r2SCAN meta-GGA gives amorphous W56N39Si5 (remark: a learned potential made the glass; this method failed its lab check) a total thermal conductivity at 300 K of 3.05 W/mK, a k_e (T = 300 K) of 2.55 W/mK and a κ_ph at 300 K of 0.50 W/mK.
r2SCAN meta-GGA predicts that non-crystalline Ni54Zr19N27 (remark: a learned potential made the glass; the alloy has partly unmixed; this method failed its lab check) has a total thermal conductivity at 300 K of 3.53 W/mK, a k_e (T = 300 K) of 2.87 W/mK and a κ_ph at 300 K of 0.66 W/mK.
r2SCAN meta-GGA gives a-Zr51Ta19Cu10P20 (remark: a learned potential made the glass; this method failed its lab check) a total thermal conductivity at 300 K of 4.33 W/mK, a k_e (T = 300 K) of 3.87 W/mK and a κ_ph at 300 K of 0.46 W/mK.
r2SCAN meta-GGA predicts that amorphous W51Y20P17Al12 (remark: a learned potential made the glass; the alloy has partly unmixed; this method failed its lab check) has a total thermal conductivity at 300 K of 3.54 W/mK, a k_e (T = 300 K) of 3.14 W/mK and a κ_ph at 300 K of 0.40 W/mK.